DFT results

DD-RSH-CAM gives a Co interstitial (Co_i) in Si2ON2 (Cmc2_1, orthorhombic) (remark: a lower state may be missing; less sure for a partly filled d or f shell; the host's gap may be too wide; this method missed its lab check) a transition level ε(+/2+) measured from the VBM of 3.81 eV, a transition level ε(+/2+) measured down from the CBM of 4.30 eV, a transition level ε(-/+) measured from the VBM of 6.07 eV and a transition level ε(-/+) measured down from the CBM of 2.03 eV.
r²SCAN gives one excess Ni atom in hydrogenated a-SiCN at 39 at.% H (energetically preferred site of each cell, arithmetic mean over cells) (remark: not checked against measurements; the glass is a bond-switching model) a transition level ε(+/2+) measured from the VBM of 0.26 eV, a transition level ε(0/+) measured from the VBM of 1.13 eV and a transition level ε(-/0) measured from the VBM of 2.61 eV.
HSE gives a Si-on-Li substitution (SiLi) in ferroelectric LiTaO3 (R3c, rhombohedral) (remark: may be too deep; the host's gap is unsure; a less sure level) a transition level ε(2+/3+) measured from the VBM of 5.01 eV and a transition level ε(2+/3+) measured down from the CBM of 0.48 eV.
r²SCAN gives N_O in amorphous Ga-Zn oxide (Ga:Zn = 2:1) (O site, first coordination shell in the undefected structure: 2 Ga (1.81, 1.88 Å) + 1 Zn (1.99 Å)) (remark: a learned potential made the glass; not checked against measurements, and a related check on crystals missed; one site in one model) a transition level ε(-/+) measured from the VBM of 1.05 eV.
dielectric-dependent range-separated hybrid r2SCAN gives an interstitial S atom inside a free-standing 2H-WS2 monolayer at +2% biaxial strain (remark: the same atoms are lower as another defect; an unsure charge correction; such values missed their lab check) a transition level ε(2-/0) measured from the VBM of 2.53 eV, a transition level ε(2-/0) measured down from the CBM of -0.11 eV and a CTL (0/-2) w.r.t. vacuum of -3.79 eV.
r2SCAN+rVV10 predicts that Cr on Mo's site beside O on S's site in free-standing monolayer 2H-MoS2 (remark: such values missed their lab check) has a transition level ε(0/+) measured from the VBM of -0.20 eV, a transition level ε(0/+) measured down from the CBM of 1.97 eV, a CTL (+1/0) w.r.t. vacuum of -6.36 eV, a transition level ε(-/0) measured from the VBM of 1.53 eV, a transition level ε(-/0) measured down from the CBM of 0.24 eV and a CTL (0/-1) w.r.t. vacuum of -4.63 eV.
G0W0 from r2SCAN + r2SCAN relaxation energies gives a Ru-on-C substitution (RuC) in 4H-SiC (P6_3mc, hexagonal) (at the 2a Wyckoff position with 4 Si nearest neighbours, average distance 1.89 Å) (remark: less sure for a partly filled d or f shell; a charge may not be stable; the host's gap may be too narrow; not converged with the cell's size; not checked against measurements) a transition level ε(2-/-) measured from the VBM of 3.11 eV.
HSE gives N on O's site next to a vacancy of O in beta-Ga2O3 (C2/m) (in its lowest form at each charge) (remark: its two charges lie on unlike sites or axes; not checked against measurements) a transition level ε(-/+) measured from the VBM of 3.21 eV, a pressure derivative of the (+1/-1) level position above the valence-band maximum of -20 meV/GPa and a pressure coefficient of the (+1/-1) transition level relative to the conduction band, as depth below the CBM of 66 meV/GPa.
r²SCAN gives N on O's site in amorphous In-Ga-Zn oxide (In:Ga:Zn = 1:4:1) (at an O site originally bonded to Ga at 1.83 Å, Ga at 1.87 Å, Ga at 1.97 Å) (remark: a learned potential made the glass; not checked against measurements, and a related check on crystals missed; one site in one model) a transition level ε(-/+) measured from the VBM of 0.72 eV.
r²SCAN predicts that the vacancy-F pair (VO–FO) in baddeleyite-type HfO2 (most stable configuration of each charge state) (remark: the pair may not be bound; not checked against measurements) has a transition level ε(2+/3+) measured from the VBM of 2.69 eV, a pressure derivative of the (+3/+2) level position above the valence-band maximum of -13 meV/GPa and a pressure coefficient of the (+3/+2) transition level relative to the conduction band, as depth below the CBM of 18 meV/GPa.
r2SCAN with HSE06 band edges + a hydrogenic model with r2SCAN's band mass predicts that a substitutional Bi dopant (BiGe) in Ge-I (remark: an unsure finite-size correction; spin-orbit coupling matters here, and is left out; too shallow, from the light mass at Γ; this method missed its lab check) has a transition level ε(0/+) measured from the VBM of 0.76 eV and a transition level ε(0/+) measured down from the CBM of 0.00 eV. Measurements on Ge (Fd-3m) find a defect level below the conduction band of 0.0123 eV (for Bi, donor, optical ionization energy) and a defect level below the conduction band of 13 meV (for Bi, donor).
r2SCAN with HSE06 band edges predicts that As on O's site in YAG (Y3Al5O12) (Ia-3d) (remark: an unsure finite-size correction; a charge may not be stable; the host's gap may be too narrow; this method missed its lab check) has a transition level ε(4+/5+) measured from the VBM of 2.13 eV, a transition level ε(4+/5+) measured down from the CBM of 4.13 eV, a transition level ε(3+/4+) measured from the VBM of 2.34 eV and a transition level ε(3+/4+) measured down from the CBM of 3.92 eV.
dielectric-dependent range-separated hybrid r2SCAN gives S monovacancy in a freestanding 1T-phase PtS2 monolayer (remark: the defect holds the carrier little better than the perfect sheet does; such values missed their lab check) a transition level ε(2-/-) measured from the VBM of 3.31 eV, a transition level ε(2-/-) measured down from the CBM of -0.15 eV and a CTL (-1/-2) w.r.t. vacuum of -3.95 eV.
HSE predicts that CO on N's site in free-standing monolayer h-BN (remark: such values missed their lab check) has a transition level ε(0/+) measured from the VBM of 0.16 eV, a CTL (+1/0) w.r.t. vacuum of -6.41 eV, a transition level ε(-/0) measured from the VBM of 3.23 eV and a CTL (0/-1) w.r.t. vacuum of -3.34 eV.
r²SCAN gives a Ti-on-Si substitution (TiSi) in β-Si3N4 (P6_3/m, hexagonal) (total magnetic moment 0 μB for q = 0 and 1 μB for q = -1) (remark: this method missed its lab check) a transition level ε(-/0) measured from the VBM of 3.20 eV and a transition level ε(-/0) measured down from the CBM of 1.79 eV.
DD-RSH-CAM predicts that a Cl interstitial (Cl_i) in cubic InP (F-43m, cubic) (remark: a lower state may be missing; this method missed its lab check) has a transition level ε(-/+) measured from the VBM of 1.08 eV and a transition level ε(-/+) measured down from the CBM of 0.37 eV.
HSE predicts that a vacancy on an outer site of N in free-standing monolayer WSi2N4 (remark: such values missed their lab check) has a transition level ε(0/+) measured from the VBM of 0.31 eV, a transition level ε(0/+) measured down from the CBM of 2.32 eV, a CTL (+1/0) w.r.t. vacuum of -5.17 eV, a transition level ε(-/0) measured from the VBM of 1.30 eV, a transition level ε(-/0) measured down from the CBM of 1.34 eV and a CTL (0/-1) w.r.t. vacuum of -4.18 eV.
G0W0 from r2SCAN + r2SCAN relaxation energies gives La on Ga's site in wurtzite GaN (P63mc) (remark: less sure for a partly filled d or f shell; the host's gap may be too narrow; not converged with the cell's size; not checked against measurements) a transition level ε(0/+) measured from the VBM of 0.15 eV.
rev-vdW-DF2 gives Ag_Sn defect in a free-standing SnO monolayer (remark: such values missed their lab check) a transition level ε(0/+) measured from the VBM of -0.11 eV, a transition level ε(0/+) measured down from the CBM of 3.16 eV, a CTL (+1/0) w.r.t. vacuum of -5.70 eV, a transition level ε(-/0) measured from the VBM of 0.55 eV, a transition level ε(-/0) measured down from the CBM of 2.50 eV and a CTL (0/-1) w.r.t. vacuum of -5.04 eV.
DD-RSH-CAM gives a Ti-on-Al substitution (TiAl) in ordered Ga0.125Al0.875N (Cm, monoclinic) (chemically ordered alloy, 4b site, 4 N neighbors, mean bond length 1.89 Å) (remark: less sure for a partly filled d or f shell; this method missed its lab check) a transition level ε(0/+) measured from the VBM of 3.85 eV, a transition level ε(0/+) measured down from the CBM of 2.14 eV, a transition level ε(-/0) measured from the VBM of 5.41 eV and a transition level ε(-/0) measured down from the CBM of 0.58 eV.
HSE06 on r2SCAN geometries gives interstitial Au in amorphous As2Se3 (energetically preferred site of each cell, arithmetic mean over cells) (remark: not checked against measurements; a learned potential made the glass; the guest binds to a flaw of the glass in some cells) a transition level ε(-/+) measured from the VBM of 0.97 eV.
HSE predicts that a Pd-on-Zr substitution (PdZr) in monoclinic ZrO2 (remark: less sure for a partly filled d or f shell; a charge may not be stable; the host's gap may be too narrow) has a transition level ε(-/0) measured from the VBM of 2.27 eV, a transition level ε(-/0) measured down from the CBM of 3.00 eV, a transition level ε(2-/-) measured from the VBM of 2.36 eV and a transition level ε(2-/-) measured down from the CBM of 2.90 eV.
r2SCAN with HSE06 band edges gives a Cu-on-Ti substitution (CuTi) in tetragonal BaTiO3 (remark: the perfect host is probably unstable at 0 K; less sure for a partly filled d or f shell; the host's gap is unsure; this method missed its lab check) a transition level ε(2-/-) measured from the VBM of 1.19 eV, a transition level ε(2-/-) measured down from the CBM of 2.12 eV, a transition level ε(3-/2-) measured from the VBM of 2.60 eV and a transition level ε(3-/2-) measured down from the CBM of 0.70 eV.
r²SCAN gives a single Cu interstitial in low-density amorphous SiO2 (energetically preferred site of each cell, arithmetic mean over cells) (remark: not checked against measurements; the glass is a bond-switching model) a transition level ε(+/2+) measured from the VBM of 0.03 eV and a transition level ε(-/+) measured from the VBM of 4.41 eV.